Computed values

Formula	Symmetry	System	Theory	Remark	Result
bare NiAl(110)	-	F atom (bonded to C) of intact adsorbed CF, coverage 1.08 per nm²	r2SCAN ΔSCF on r2SCAN+rVV10 geometries	its lab check passed, but had no case like this; at best metastable, as a reacted form is lower	F 1s BE (vs. E$_F$, one-point calibration to experiment) 684.84 eV
H-loss channel forming Sn(CF$_3$)⁻ in DEA to gaseous SnH(CF$_3$)	-	-	PBE0-D3(BJ)//ωB97X-D3(BJ)	not checked against measurements	thermochemical threshold at 0 K 0.79 eV
CH$_3$NH on Al-terminated γ-TiAl(110)	-	-	r2SCAN+rVV10//rev-vdW-DF2	the same calculation in rev-vdW-DF2 missed its lab check; the slab's lower magnetic state isn't used	ΔE$_{form}$ with CH$_4$, NH$_3$ and H$_2$ gases as the energy reference 0.03 eV
clean TiN (100) facet	-	reaction [C4H7O]* + Ru(tmm)(CO)3 → [C4H7O]Ru(tmm)(CO)2* + CO (Ru(tmm)(CO)3 = tricarbonyl(trimethylenemethane)ruthenium) at a full inhibitor layer of butanal (bound by butanal → C4H7O* + ½ H2; 5.6 per nm²), less one molecule per cell,, 1.78 nm² cell	r2SCAN+rVV10	not checked against measurements	reaction energy from the separated reactants to the separated products 1.89 eV
gaseous CrOCl4	-	name: tetrachlorooxochromium	B2GP-PLYP-D3(BJ)//ωB97X-D3(BJ)	not checked against measurements; spin-contaminated	adiabatic electron affinity E$_{ea}$ 5.18 eV; E(neutral) − E(anion) at the anion's equilibrium geometry 6.04 eV
gas-phase ion-pair formation e⁻ + GaMe2(OH2) → GaMe(OH2)⁺ + CH3⁻ + e⁻	-	-	r2SCAN-D4//ωB97X-D3(BJ)	not checked against measurements	thermochemical threshold at 0 K 8.47 eV
the first transition state in the aqueous cleavage of the Hf-O bond of Hf(OH)3-OY(OH)2(H2O) (a cluster model of doped or mixed HfO2) by F⁻	-	3 further explicit waters, etchant at 1 mol/L, a path on which the metal first binds the new group; at this point: Hf-F forms	ωB97M-V/SMD//B3LYP-D4	-	WBI of the Hf–O bond to the leaving group 0.53; central Hf atomic charge (IAO) 1.76 e; partial charge on the leaving oxygen from intrinsic atomic orbital analysis -0.83 e; WBI of the forming Hf–F bond 0.06
alpha-quartz SiO$_2$	-	Cu$_{\mathrm{i}}$-B$_{\mathrm{Si}}$ associate, charge -1, spin 1/2, about C2 symmetry, nucleus: O with 1 B at 1.51 Å, 1 Si at 1.61 Å and 1 Cu at 2.07 Å, 2.07 Å from the atom with the most spin, mean of 2 alike	HSE06 hybrid DFT	this charge is never the stable one	¹⁷O principal hyperfine coupling constant (smallest in magnitude) -9.57 MHz; intermediate-magnitude principal value of the ¹⁷O hyperfine tensor -9.72 MHz; principal component of A(¹⁷O) with the largest absolute value -16.1 MHz; core-polarization contribution to the ¹⁷O isotropic hyperfine coupling constant 1.34 MHz
In-Ga-Zn oxide (amorphous, 1:1:4 metal atomic ratio)	-	48 Zn atoms, defect-free, quenched sample 1	HSE06 on r2SCAN geometries	such values missed their lab check; a learned potential made the glass	overall mean magnitude of the ⁶⁷Zn NMR quadrupolar coupling C_Q 19.4 MHz; mean absolute value of C_Q (e²qQ/h) for ⁶⁷Zn in the 38 ZnO4 polyhedra 19.3 MHz; mean absolute value of C_Q (e²qQ/h) for ⁶⁷Zn in the 9 ZnO5 polyhedra 16.7 MHz
Sc-doped m-Hf$_{0.5}$Zr$_{0.5}$O$_2$ (P21/c), 6.25 cat% Sc, with 1.56% compensating O vacancies	-	clamped to the polar phase's (001) plane at -3% biaxial strain, in its own lowest orientation, one quasi-random Hf15Zr15Sc2O63 cell	r2SCAN+rVV10	not checked against measurements	mean static k value at fixed strain 17.1; clamped out-of-plane static dielectric constant with the long axis normal to the film and the 2-fold axis in-plane 15.1; average ion-clamped dielectric constant ε$_∞$ 4.73; minimum principal value of the static relative permittivity tensor at fixed strain 14.8; middle principal static relative permittivity at fixed strain 17.9; largest principal static relative permittivity ε^S 18.7
Σ33(118) symmetric tilt grain boundary with a [1$\bar{1}$0] tilt axis in BCC Ta	-	-	RPBE	the same calculation in r2SCAN missed its lab check	grain boundary formation energy 1.168 J m⁻²
t-phase (P42/nmc) Hf$_{0.5}$Zr$_{0.5}$O$_2$ with an uncompensated O-vacancy concentration of 3.12% of O sites	-	clamped to the polar phase's (111) plane at +2% biaxial strain, in its own lowest orientation, one quasi-random Hf16Zr16O62 cell	HSE06 on r2SCAN+rVV10 geometries	not checked against measurements; the tetragonal cell is distorted, and is tetragonal only on average	computed energy gap (counting any defect levels) 1.91 eV
amorphous Ga-Zn mixed oxide with a molar Ga-to-Zn ratio of 1:2	-	O atom (neighbours Ga at 1.88 Å (which has 4 O), Ga at 1.93 Å (5 O), Zn at 1.97 Å (3 O); 3.16 Å from the defect) at an O vacancy (charge +1; the missing O was bonded to 4 Zn; nearest metals Zn at 1.7 Å, Zn at 1.7 Å, Zn at 2.2 Å, Zn at 3.2 Å and Zn at 3.3 Å)	HSE06 on r2SCAN geometries	not checked against measurements; a learned potential made the glass; the structure isn't a minimum in HSE06; this form is never the stable one in HSE06	isotropic ¹⁷O hyperfine constant a$_{iso}$ -43.5 MHz; ¹⁷O hyperfine principal value (smallest in magnitude) -35.9 MHz; intermediate-magnitude principal value of the ¹⁷O hyperfine tensor -36.4 MHz; principal value of A(¹⁷O) with the largest magnitude -58.2 MHz
elementary step *BO → *B + *O on the Al/Sc-terminated (111) surface of Al$_3$Sc	-	-	RPBE//rev-vdW-DF2	the saddle has no imaginary mode on a rigid slab; the surface itself rearranges	activation barrier relative to the adsorbed reactant 0.80 eV
clean Ir(111) slab	-	etch step ClF3(g) → Cl (on 3 Ir) + 3 F (each on 1 Ir) (ClF3 breaking its Cl-F bond), 1.02 nm² cell	rev-vdW-DF2//r2SCAN+rVV10	not checked against measurements	ΔE from the separated reactants to the product -6.45 eV
HfO2	-	recoiling O atom, monoclinic baddeleyite structure, axes a < b < c, β = 99°, bonded to 4 Hf, 192-atom cell at 0 K, kicked about 3° off [-100], 43° from pointing at a bonded neighbour, on a line that passes 1.2 Å from the O atom 2.2 Å ahead	r2SCAN molecular dynamics	this method missed its lab check in oxides; may be off, as a trajectory didn't conserve energy well; from the kinematics of one head-on collision with a free atom	lowest Xe ion impact energy that can deliver the threshold recoil for any residual damage 50.9 eV; knock-on threshold E$_{th}$ (incident electron energy, any stable defect) 128 keV
Pt$_5$AgP	P4/mmm, no. 123	r2SCAN structure	LAK	the lattice has imaginary phonons at 295 K in one or more functionals	⟨v$_F$⟩ 5.77 ×10⁵ m/s
Co_Cu at the (211) twin boundary in θ-CuAl$_2$	-	substituting on the most compressed Cu site, one solute atom per 0.74 nm²	r2SCAN meta-GGA	not checked against measurements	segregation energy from substitutional solution in the CuAl$_2$ bulk (negative when the solute is bound) 0.06 eV
amorphous In-Ga mixed oxide with a molar In-to-Ga ratio of 2:1	-	Ga atom (bonded to 4 O at 1.81 to 1.91 Å) (the higher in coupling of 2 such), defect-free, quenched sample 1	LAK on r2SCAN geometries	such values missed their lab check; a learned potential made the glass	⁷¹Ga quadrupole coupling constant (C_Q) 19.7 MHz
Mg at the Σ7 (21$\bar{3}$0)[0001] STGB in hcp Ru	-	substituting for Ru, 1.64 solute atoms per nm²	r2SCAN meta-GGA	-	minimum Mg-Ru distance 2.72 Å; Mg solute Bader net charge 1.61 e; GB expansion along the plane normal, referenced to the clean GB 0.06 Å
gas-phase dissociation Hnacnac → CH3NC(CH3)CHC(CH3)NH + CH3	-	parent molecule: N,N'-dimethyl-2,4-pentanediimine (enamine)	ωB97M-V//ωB97X-D3(BJ)	not checked against measurements	BDE(0 K) 3.13 eV
the reaction MoH2(Cp)* → MoH(Cp)* + H* on Mo(321)	-	-	RPBE//rev-vdW-DF2	the barrier may be far too high, as the path may not begin at the reactant's lowest pose; the top lies below the separated reactants or products	activation barrier relative to the adsorbed reactant -0.15 eV
3C-SiC	F$\bar{4}$3m, no. 216	vanadium incorporated on the Si sublattice, charge +1, no free-carrier scattering	r2SCAN + T-matrix and Boltzmann transport	this method missed its lab check on dopants that give free carriers; the defect's scattering is probably a little low; may not be converged in the phonon mesh	concentration of defects at which the phonon thermal conductivity at 300 K falls by 10% 7.7e+18 per cm³; concentration of defects at which the phonon thermal conductivity at 300 K falls by 50% 1.6e+20 per cm³
InGaZnO4	P2/m	W on In's site next to a vacancy of Ga, Ga and Zn ordered in rows, charge +1, spin 1/2, on the In site with 6 O at a mean 2.19 Å, about C1 symmetry, nucleus: W with 7 O at 1.79 to 2.41 Å, part of the defect, 4.52 Å from the atom with the most spin	PBEsol on HSE06 geometries	transition-metal guests' couplings missed their lab check; not fully relaxed; the PAW potential made test molecules' isotropic parts too large; the isotropic part lacks core polarization	tungsten-183 isotropic HFCC -0.12 MHz
2-atom Rh cluster on bare NiSi(010), in the setting Pnma, whose b is the shortest axis	-	lowest form found, including any reaction with the surface	RPBE	the same calculation in r2SCAN+rVV10 missed its lab check; may include a change of the surface itself; it reacts with the surface, and a lower structure may well be missing; the thin slab distorts; the surface is metastable, as it has a lower form	average adatom–adatom binding energy per atom of the cluster, isolated-adatom reference (positive = attractive) 0.00 eV; E$_{form}$ per atom (vs. bulk metal) -1.04 eV; per-atom atomisation energy of the adsorbed cluster into gas-phase atoms, leaving the clean slab 6.03 eV
adsorbed Al(CH$_3$)F$_2$ on Rh(111)	-	-	detailed balance with unit sticking on rev-vdW-DF2	this method missed its lab check on binding energies; some starts fell apart, so it may be short-lived	common logarithm of the desorption rate coefficient k$_{des}$ in s⁻¹ at 200 °C 4.8; common logarithm of the desorption rate coefficient k$_{des}$ in s⁻¹ at 300 °C 6.8; common logarithm of the desorption rate coefficient k$_{des}$ in s⁻¹ at 400 °C 8.2
In-Ga-Zn oxide (amorphous, 3:1:2 metal atomic ratio)	-	O atom (bonded to 1 In, 1 Ga and 1 Zn; 2.73 Å from the defect) at interstitial H (charge -1; as H on metal; nearest metals Zn at 1.6 Å, In at 2.1 Å, Zn at 2.6 Å, Zn at 2.7 Å and Zn at 3.1 Å)	LAK on r2SCAN geometries	such values missed their lab check; a learned potential made the glass; usually not the lowest form at this charge	¹⁷O C_Q 3.93 MHz
gas-phase dissociation TeCl(OEt) → TeCl + OEt	-	-	r2SCAN-D4//ωB97X-D3(BJ)	not checked against measurements; a structure keeps a stray imaginary mode	BDE(0 K) 2.06 eV
gaseous Sr(OH)2	-	name: dihydroxostrontium	binary-encounter-Bethe (BEB) theory on Hartree-Fock orbitals with an ωB97M-V threshold	not checked against measurements	electron-impact ionization rate constant (Maxwellian EEDF, T$_e$ = 2 eV) 3.4e-16 m³/s; electron-impact ionization rate constant (Maxwellian EEDF, T$_e$ = 3 eV) 2.4e-15 m³/s; electron-impact ionization rate constant (Maxwellian EEDF, T$_e$ = 5 eV) 1.3e-14 m³/s; electron-impact ionization rate constant (Maxwellian EEDF, T$_e$ = 10 eV) 6.1e-14 m³/s
wurtzite AlN	P6$_3$mc, no. 186	C$_{\mathrm{Al}}$	DD-RSH-CAM	-	minimum C–N interatomic distance in charge state +1 1.56 Å; off-centre displacement of the C atom at charge +1 0.02 Å; minimum C–N interatomic distance in charge state 0 1.48 Å; off-centre displacement of the C atom at charge 0 0.63 Å; minimum C–N interatomic distance in charge state -1 1.56 Å; off-centre displacement of the C atom at charge -1 0.98 Å
ionizing collision of an electron with a free HOCl molecule producing ClO + H⁺ + 2e	-	-	ωB97M-V//ωB97X-D3(BJ)	not checked against measurements	thermochemical threshold at 0 K 17.43 eV
CH3CHC adsorbed on Si-terminated ZrSi2(021) (axes c < a < b)	-	-	optB88-vdW//rev-vdW-DF2	the same calculation in rev-vdW-DF2 missed its lab check	formation energy with CH$_4$(g) and H$_2$(g) as reference states 2.57 eV